First-principles data

Crystal	System	Functional	Remark	Ga 2p binding energy relative to the average for gallium in the defect-free film [eV]
InGaZnO₄ in a low-density amorphous state at 5.53 g/cm³	Ga atom (neighbours O at 1.83, 1.83 and 1.86 Å; H at 1.63 Å; nearest metal Zn at 3.09 Å; 1.63 Å from the defect) at an O vacancy holding two H (charge 0; as two H on metals; the missing O was bonded to 1 Ga and 2 Zn; nearest metals Zn at 1.7 Å, Ga at 2.2 Å, Zn at 2.6 Å, Zn at 3.3 Å and Ga at 3.7 Å)	r2SCAN ΔSCF	not checked against measurements; a learned potential made the glass; includes a lasting rearrangement of the glass	-0.40